I4/mmm CaO2(001)/I-4 Cu2ZnSnS4(001) heterostructure; r²SCAN+rVV10 with HSE06 band edges; barrier height for holes going from the film to the substrate: -1.90 eV; barrier height for electrons going from the substrate to the film: 1.88 eV
I4/mmm Pa(101)/Pnma SrCaSi(001) interface; r²SCAN+rVV10; smallest cross-interface atomic separation: 3.09 Å; interface dipole: 1.54 eV
Fm-3m LaN(100)/Fm-3m SrS(100) heterostructure; r²SCAN+rVV10 with HSE06 band edges; barrier height for holes going from the film to the substrate: 1.58 eV; barrier height for electrons going from the substrate to the film: -1.19 eV
Fd-3m LaRh2(110) on Fm-3m MgO(100); r²SCAN+rVV10 (remark: this method failed a lab check: work of separation); work of separation: 1.17 J/m2